[GeF5(H2O)]⁻(aq), octahedral, singlet; B3LYP-D4/C-PCM with no outer waters; highest vibrational wavenumber in the harmonic approximation 3787 cm^-1
gaseous La(OH)3⁺, doublet, cation of: trihydroxolanthanum; ωB97X-D3(BJ); zero-point vibrational energy 0.987 eV; highest normal-mode frequency (harmonic) 3931 cm^-1